First-principles data

We ran r²SCAN on CoIrCuSi (F-43m) and found that its average net Bader charge per Co atom is 0.18 e, its average net Bader charge per Ir atom is -1.34 e, its average net Bader charge per Cu atom is 0.24 e and its average net Bader charge per Si atom is 0.92 e.